DFT results

N-incorporated SiO2 on the polar surfaces of 4H-SiC, Si atom (bonded to 1 H at 1.46 Å, 2 O at 1.62 to 1.65 Å and 1 N at 1.72 Å; bonded to the added H; 1.8 Å into the amorphous SiO2 from the interface at the Si face (0001) of 4H-SiC) at an O vacancy with added H (charge 0; spin moment 1 μB; 1.6 Å into the amorphous SiO2 from the interface at the Si face (0001) of 4H-SiC) in a stack
functional: PBEsol ΔSCF on HSE06 geometries
remark: atoms' shifts narrowly missed their lab check; one small model of the interface; a lower structure may be missing; the frozen core made Si's shifts 12% too large in test molecules; includes this model's interface dipole
initial-state (IS) core-level shift ΔEIS of Si 2p, with the mean binding energy inside defect-free 4H-SiC taken as zero: 0.17 eV
final-state contribution to the Si 2p core-level shift relative to the mean line inside defect-free 4H-SiC: 0.98 eV